{"compound": "amorphous SiO2 with 4.1 OH per nm², carrying the product of O-H* + Ru(PhEt)(Et-chd) → O-Ru(PhEt)(Et-chd·H)*", "system": "H2 adsorbed, 1.45 nm² cell", "method": "transition-state theory on rev-vdW-DF2//r2SCAN+rVV10", "remark": "not checked against measurements; one patch of a glass that a learned potential made; the precursor's own reaction is doubtful; the slab has a lower form", "log10(k_des/s⁻¹) for molecular desorption at 450 °C": 13.2}